With PBE, we obtain for a film with its surfaces parallel to the (010) planes of ordered Ba0.5Sr0.5 (approx. thickness: 13 Å, orientation: {110} (parent cubic basis), substitution: K for outermost Ba) a work function of 2.3 eV. Calculations on triclinic ordered In0.2Ga0.8As0.4P0.6 (space group P1, No. 1) with HSE06+D3(BJ) (remark: doubtful: it includes the strain energy of another functional's geometry) yield an energy of mixing from InGa4As5 and InGa4P5 in the I-4 structure of 2.350 meV/atom. With vdW-DF-cx, we obtain for a two-dimensional crystal of trigonal WSSe (space group P-3m1, No. 164) (4 layers thick) an ionization potential of 4.6 eV. With PBE+D3(BJ), we obtain for monoclinic ordered HfS0.5SeTe0.5 (space group Pm, No. 6) a mean spacing of the layers of 6.295 Å. With PBEsol, we obtain for In substituting for Ge (next to 2 Ge and 2 Si) in Ge5Si (space group Cm) (under +1% of biaxial strain in the (001) plane, 1 in 25) a calculated gap between filled and empty levels of 0.000 eV. With PBEsol, we obtain for the (11-20) surface of wurtzite AlN (space group P63mc) (6.3 Å film) an ionization potential of 5.9 eV. In experiments on AlN (P63mc), the ionisation energy is 9.5 eV (air-exposed epitaxial film, unchanged after sputter and anneal, synchrotron ARUPS). Calculations on Au_Ni in tetragonal Hf2PtNiGe2 (space group P-4m2, No. 115) (substituted fraction x = 1/4) with optB88-vdW (remark: doubtful: it includes the strain energy of another functional's geometry) yield a substitution energy of 1.3 eV. With PBEsol, we obtain for a (110) film of Au3CuIn2 (about 8 Å thick, with Sn for the outermost In) a mean distance to the nearest neighbour of 2.768 Å, a height between the outermost atoms of 5.250 Å and a distance from a replaced site to the nearest atom of the rest of the film of 2.734 Å. With SCAN, we obtain for tetragonal In2Ga2Al3P7 (space group I-4m2, No. 119) a calculated widest gap near the Fermi level of 1.868 eV and a calculated gap between filled and empty levels of 1.868 eV. Calculations on the (100) facet of orthorhombic TaMo (space group Cmmm, No. 65) (11.3 Å thick) with PBE yield a mean distance to the nearest neighbour of 2.700 Å, a distance between the film's outermost nuclei of 9.565 Å and a shortest distance between two atoms of 2.628 Å. With PBE, we obtain for Mo_Cu in L10 NiCu (space group P4/mmm, No. 123) (substituted fraction x = 1/16) a substitution energy of -0.7 eV. Calculations on a sheet of SnSeTe with PBE (remark: doubtful) yield a work function of 5.2 eV.